Simulation summary

| formula | space group | system | theory | surface energy [J/m²] |
|---|---|---|---|---|
| LiRhIn2 | Fm-3m | (110) face, top layer LiRhIn2, then LiRhIn2 | DFT-r2SCAN | 0.95 |
| LaAl | Cmcm | (100) face, top layer La, then 2 Al | DFT-r2SCAN | 1.06 |
| Mn2Au | I4/mmm | (001) surface, ending in half a plane of Au over Mn | DFT-r2SCAN | 1.93 |
| CaNi2Si2 | I4/mmm | (103) face, top layer Ni, then Si | DFT-r2SCAN | 1.28 |
| La2Au4GeSi3 | P-4m2 | (001) face, top layer a half-occupied layer of Au, then Si | DFT-r2SCAN | 1.28 |
| CaTiF5 | C2/c | (11-2) surface, ending in F over F and F | r²SCAN+U | 0.51 |
| Bi3SbS6 | P21/m | (10-1) face, top layer S, then Bi | r²SCAN+rVV10 | 0.34 |
| Sr2Cu3 | Cmcm | (001) face, top layer Sr2Cu3, then Sr2Cu3 | DFT-r2SCAN | 0.78 |
| LiSr3RuO6 | R-3c | (10-11) face, top layer a half-occupied layer of LiSr, then O | DFT-r2SCAN | 1.45 |
| CaCr(PO4)2 | C2/m | (001) face, top layer a half-occupied layer of Ca, then O | DFT-r2SCAN | 0.87 |
| Sr3CaMnO6 | R-3c | (11-20) face, top layer 2 Sr, then 2 O | r²SCAN+U | 1.04 |
| Rb2MoS4 | Pnma | (001) face, top layer Rb, then 2 S | r²SCAN+rVV10 | 0.21 |